Computed values

PBEsol ΔSCF on r²SCAN+rVV10 geometries run on clean C54-TiSi₂(001), surface Ti atom (bonded to 8 Si, and to N of the adsorbate; level with the adsorbate-free surface's top heavy atom) beside intact adsorbed pyrrole, adsorbate coverage of 0.64 per nm² (remark: its lab check passed, but had no case like this; the thin slab distorts; the surface is metastable, as it has a lower form; its calibration, in a metal, may not carry over) finished: core-level Ti 2p3/2 binding energy (from the Fermi level, calibrated to one measured line) = 453.86 eV
r²SCAN ΔSCF on r²SCAN+rVV10 geometries run on clean (100)-oriented TiN surface, surface Ti atom (bonded to 5 N, and to Cl of the adsorbate; level with the adsorbate-free surface's top heavy atom; one of 4 alike) beside intact adsorbed MoCl5, adsorbate coverage of 0.86 per nm² (remark: its lab check passed, but had no case like this; may be in another magnetic state; its calibration, in a metal, may not carry over; may include a change of magnetic state) finished: core-level Ti 2p3/2 binding energy (from the Fermi level, calibrated to one measured line) = 454.09 eV